Computed values

crystal  symmetry  case  functional  result
Cu₃In₂AlO₆  C2/m  +1% [100] uniaxial strain  PBEsol  strain energy per atom 0.949 meV/atom; stress along the uniaxial loading direction (positive for tension) 2.546 GPa
SnSSe  -  freestanding sheet, in-plane strain: +2%, biaxial  PBEsol  strain energy per atom 8.005 meV/atom; mean in-plane 2D stress (positive = tensile) 1.564 N/m
GeSi₂O₆  C2  -0.8% [001] uniaxial strain  LDA  strain energy per atom 0.238 meV/atom; stress along the uniaxial loading direction (positive for tension) -0.832 GPa
CoPdNi  P3m1  -1.5% biaxial strain in the (11-20) plane  EAM (force field)  strain energy per atom 4.711 meV/atom; average in-plane normal stress (+ tensile, − compressive) -4.041 GPa